{"compound": "LaPtGa3", "space_group": "I-4m2", "method": "r2SCAN", "formation energy [eV per atom]": -0.83}